Formula; Symmetry; Case; Functional; DOS at E_F per conductor atom [states/(eV atom)]
cubic RuAl (ruthenium aluminide); Pm-3m; free-standing 1.04 nm thick (100) film, 7-atomic-layer slab, Al termination on both surfaces, ordered O overlayer adsorbed on the upper one at a coverage of 5.6 atoms/nm²; PBEsol on rescaled r2SCAN geometries; 0.522